DFT results

According to DD-PBE0, diffusion of the O vacancy along the Σ5 (210)[001] symmetric tilt grain boundary in rock-salt MgO (charge 0) (remark: not checked against measurements; not relaxed in its magnetic state) has a segregation energy from the same defect in bulk MgO (negative if bound) of -0.58 eV.